Computed values

- orthorhombic TaC (space group Cmcm), constrained to the TaB lattice: DFT-HSE06 DOS near EF (about ±0.2 eV) 0.388 states/eV per atom, average Fermi velocity 7.536 10⁵ m/s